DFT results

compound; symmetry; method; result
B3 OZn; -; r2SCAN meta-GGA; "average atomic basin volume of zinc from Bader analysis 10.5 Å^3; average atomic basin volume of oxygen from Bader analysis 13.1 Å^3"
Rb8Au5Cl; I-4; r2SCAN meta-GGA; "average atomic basin volume of rubidium from Bader analysis 30.5 Å^3; average atomic basin volume of gold from Bader analysis 51.7 Å^3; average atomic basin volume of chlorine from Bader analysis 41.3 Å^3"